* silicon carbodiimide nitride (Si2CN4) in Aea2, tantalum interstitial defect: r2SCAN with HSE06 band edges (remark: a lower state may be missing; a further charge may be stable; the carriers may be the host's own; a charge may not be stable) lower end of the stable charge-state range -3 e